Computed values

[r2SCAN] intermetallic Ca5Zn2Sn5 (Immm): states at the Fermi level per eV per atom of its element (Ca 3d) = 0.16, states at the Fermi level per eV per atom of its element (Zn 3d) = 0.007, states at the Fermi level per eV per atom of its element (Sn 5s) = 0.048, states at the Fermi level per eV per atom of its element (Sn 5p) = 0.33
[r2SCAN] Zr3Hg (Pm-3n): states at the Fermi level per eV per atom of its element (Zr 4d) = 0.85, states at the Fermi level per eV per atom of its element (Hg 5d) = 0.051
[r2SCAN+rVV10] platinum rhodium telluride PtRhTe3 (R-3m): states at the Fermi level per eV per atom of its element (Pt 5d) = 0.23, states at the Fermi level per eV per atom of its element (Rh 4d) = 0.39, states at the Fermi level per eV per atom of its element (Te 5s) = 0.019, states at the Fermi level per eV per atom of its element (Te 5p) = 0.58
[r2SCAN] Y12Co6Pb (Im-3): states at the Fermi level per eV per atom of its element (Y 4d) = 0.48, states at the Fermi level per eV per atom of its element (Co 3d) = 0.43, states at the Fermi level per eV per atom of its element (Pb 6s) = 0.004, states at the Fermi level per eV per atom of its element (Pb 6p) = 0.093
[r2SCAN] intermetallic HfZr2Pt9 (P4/mmm): states at the Fermi level per eV per atom of its element (Hf 5d) = 0.080, states at the Fermi level per eV per atom of its element (Zr 4d) = 0.13, states at the Fermi level per eV per atom of its element (Pt 5d) = 0.024
[r2SCAN+rVV10] intermetallic Ba3In8Bi3 (Immm): states at the Fermi level per eV per atom of its element (Ba 5d) = 0.29, states at the Fermi level per eV per atom of its element (In 5s) = 0.053, states at the Fermi level per eV per atom of its element (In 5p) = 0.21, states at the Fermi level per eV per atom of its element (Bi 6s) = 0.046, states at the Fermi level per eV per atom of its element (Bi 6p) = 0.41
[r2SCAN] intermetallic MnPd5Ag2 (I4/mmm): states at the Fermi level per eV per atom of its element (Mn 3d) = 0.17, states at the Fermi level per eV per atom of its element (Pd 4d) = 0.86, states at the Fermi level per eV per atom of its element (Ag 4d) = 0.078
[r2SCAN] Y3Pd5Si (Imma): states at the Fermi level per eV per atom of its element (Y 4d) = 0.58, states at the Fermi level per eV per atom of its element (Pd 4d) = 0.14, states at the Fermi level per eV per atom of its element (Si 3p) = 0.43
[r2SCAN] barium copper oxide BaCuO2 (P4/mmm): states at the Fermi level per eV per atom of its element (Ba 5d) = 0.002, states at the Fermi level per eV per atom of its element (Cu 3d) = 0.15, states at the Fermi level per eV per atom of its element (O 2p) = 0.078
[r2SCAN] intermetallic TaCo3In2 (P4/mmm): states at the Fermi level per eV per atom of its element (Ta 5d) = 0.46, states at the Fermi level per eV per atom of its element (Co 3d) = 0.33, states at the Fermi level per eV per atom of its element (In 5s) = 0.030, states at the Fermi level per eV per atom of its element (In 5p) = 0.13
[r2SCAN] intermetallic LaYMg2 (Fm-3m): states at the Fermi level per eV per atom of its element (La 5d) = 1.77, states at the Fermi level per eV per atom of its element (La 4f) = 0.17, states at the Fermi level per eV per atom of its element (Y 4d) = 1.59
[r2SCAN] intermetallic LaSc3Ag2 (P4/mmm): states at the Fermi level per eV per atom of its element (La 5d) = 0.82, states at the Fermi level per eV per atom of its element (La 4f) = 0.10, states at the Fermi level per eV per atom of its element (Sc 3d) = 0.81, states at the Fermi level per eV per atom of its element (Ag 4d) = 0.053
[r2SCAN] intermetallic Ta3WCr8 (P3m1): states at the Fermi level per eV per atom of its element (Ta 5d) = 0.62, states at the Fermi level per eV per atom of its element (W 5d) = 0.94, states at the Fermi level per eV per atom of its element (Cr 3d) = 0.96
[r2SCAN] manganese iron copper nitride Mn2FeCuN (P4/mmm): states at the Fermi level per eV per atom of its element (Mn 3d) = 0.38, states at the Fermi level per eV per atom of its element (Fe 3d) = 0.98, states at the Fermi level per eV per atom of its element (Cu 3d) = 0.12, states at the Fermi level per eV per atom of its element (N 2p) = 0.14
[r2SCAN] HfZr2CoCu2Al3 (Amm2): states at the Fermi level per eV per atom of its element (Hf 5d) = 1.09, states at the Fermi level per eV per atom of its element (Zr 4d) = 1.02, states at the Fermi level per eV per atom of its element (Co 3d) = 0.96, states at the Fermi level per eV per atom of its element (Cu 3d) = 0.19, states at the Fermi level per eV per atom of its element (Al 3p) = 0.38
[r2SCAN] SrNiRhAs2 (P4/nmm): states at the Fermi level per eV per atom of its element (Sr 4d) = 0.40, states at the Fermi level per eV per atom of its element (Ni 3d) = 0.67, states at the Fermi level per eV per atom of its element (Rh 4d) = 1.05, states at the Fermi level per eV per atom of its element (As 4s) = 0.060, states at the Fermi level per eV per atom of its element (As 4p) = 0.48
[r2SCAN] YCo5Ga7 (Imm2): states at the Fermi level per eV per atom of its element (Y 4d) = 0.39, states at the Fermi level per eV per atom of its element (Co 3d) = 0.75, states at the Fermi level per eV per atom of its element (Ga 4s) = 0.032, states at the Fermi level per eV per atom of its element (Ga 4p) = 0.17
[r2SCAN] intermetallic PdBe5 (F-43m): states at the Fermi level per eV per atom of its element (Pd 4d) = 0.23
[r2SCAN] TiAu4 (I4/m): states at the Fermi level per eV per atom of its element (Ti 3d) = 1.25, states at the Fermi level per eV per atom of its element (Au 5d) = 0.070
[r2SCAN] LaGd2Mg3Ir2Pt (Amm2): states at the Fermi level per eV per atom of its element (La 5d) = 0.76, states at the Fermi level per eV per atom of its element (La 4f) = 0.096, states at the Fermi level per eV per atom of its element (Gd 5d) = 0.78, states at the Fermi level per eV per atom of its element (Gd 4f) = 0.034, states at the Fermi level per eV per atom of its element (Ir 5d) = 0.29, states at the Fermi level per eV per atom of its element (Pt 5d) = 0.12
[r2SCAN] intermetallic LaWFe11 (Imm2): states at the Fermi level per eV per atom of its element (La 5d) = 0.49, states at the Fermi level per eV per atom of its element (La 4f) = 0.060, states at the Fermi level per eV per atom of its element (W 5d) = 1.18, states at the Fermi level per eV per atom of its element (Fe 3d) = 0.47
[r2SCAN] intermetallic CaLaIn (P3m1): states at the Fermi level per eV per atom of its element (Ca 3d) = 0.078, states at the Fermi level per eV per atom of its element (La 5d) = 0.18, states at the Fermi level per eV per atom of its element (La 4f) = 0.013, states at the Fermi level per eV per atom of its element (In 5s) = 0.004, states at the Fermi level per eV per atom of its element (In 5p) = 0.085
[r2SCAN] barium indium germanide Ba3In2Ge2 (Immm): states at the Fermi level per eV per atom of its element (Ba 5d) = 0.49, states at the Fermi level per eV per atom of its element (In 5s) = 0.037, states at the Fermi level per eV per atom of its element (In 5p) = 0.26, states at the Fermi level per eV per atom of its element (Ge 4s) = 0.006, states at the Fermi level per eV per atom of its element (Ge 4p) = 0.19
[r2SCAN] barium zinc aluminum silicide Ba2Zn4AlSi3 (P-4m2): states at the Fermi level per eV per atom of its element (Ba 5d) = 0.27, states at the Fermi level per eV per atom of its element (Zn 3d) = 0.012, states at the Fermi level per eV per atom of its element (Al 3p) = 0.36, states at the Fermi level per eV per atom of its element (Si 3p) = 0.30
[r2SCAN] Co2Rh2IrPt2 (C2/m): states at the Fermi level per eV per atom of its element (Co 3d) = 0.94, states at the Fermi level per eV per atom of its element (Rh 4d) = 1.12, states at the Fermi level per eV per atom of its element (Ir 5d) = 1.24, states at the Fermi level per eV per atom of its element (Pt 5d) = 0.87
[r2SCAN] intermetallic PdAg3Zn4 (Pmna): states at the Fermi level per eV per atom of its element (Pd 4d) = 0.17, states at the Fermi level per eV per atom of its element (Ag 4d) = 0.040, states at the Fermi level per eV per atom of its element (Zn 3d) = 0.005
[r2SCAN] zirconium rhodium germanide ZrRh3Ge2 (P63/mmc): states at the Fermi level per eV per atom of its element (Zr 4d) = 0.60, states at the Fermi level per eV per atom of its element (Rh 4d) = 0.21, states at the Fermi level per eV per atom of its element (Ge 4s) = 0.022, states at the Fermi level per eV per atom of its element (Ge 4p) = 0.15
[r2SCAN] nickel silicide Ni5Si3 (I4cm): states at the Fermi level per eV per atom of its element (Ni 3d) = 0.27, states at the Fermi level per eV per atom of its element (Si 3p) = 0.19
[r2SCAN] TiMnRhIr (F-43m): states at the Fermi level per eV per atom of its element (Ti 3d) = 0.34, states at the Fermi level per eV per atom of its element (Mn 3d) = 0.089, states at the Fermi level per eV per atom of its element (Rh 4d) = 0.12, states at the Fermi level per eV per atom of its element (Ir 5d) = 0.099
[r2SCAN] sodium cerium thorium sulfide Na3Ce2ThS6 (C2/m): states at the Fermi level per eV per atom of its element (Ce 5d) = 0.82, states at the Fermi level per eV per atom of its element (Ce 4f) = 1.91, states at the Fermi level per eV per atom of its element (Th 6d) = 0.79, states at the Fermi level per eV per atom of its element (Th 5f) = 0.31, states at the Fermi level per eV per atom of its element (S 3p) = 0.053
[r2SCAN] intermetallic Ce6Pd12In5 (P63/mcm): states at the Fermi level per eV per atom of its element (Ce 5d) = 0.68, states at the Fermi level per eV per atom of its element (Ce 4f) = 1.18, states at the Fermi level per eV per atom of its element (Pd 4d) = 0.17, states at the Fermi level per eV per atom of its element (In 5s) = 0.036, states at the Fermi level per eV per atom of its element (In 5p) = 0.63
[r2SCAN] intermetallic CaYZn4 (Immm): states at the Fermi level per eV per atom of its element (Ca 3d) = 0.51, states at the Fermi level per eV per atom of its element (Y 4d) = 1.02, states at the Fermi level per eV per atom of its element (Zn 3d) = 0.007